Simulation summary

We ran r2SCAN on YPtIn5 [#123] and found that its ρλ along the worst axis is 24.6 ×10⁻¹⁶ Ω m².